Crystal  System  Functional  Remark  Log10 of the equilibrium fractional coverage by the intact molecule, ignoring reactions (250 °C)
alpha-cristobalite SiO2(101) with 4.9 surface OCH3 sites/nm²  (dimethylamino)trimethylsilane adsorbed, 1.63 nm² supercell, gas pressure 10 Pa  transition-state theory on optB88-vdW//r2SCAN+rVV10  not checked against measurements; a lower, reacted state exists  -8.2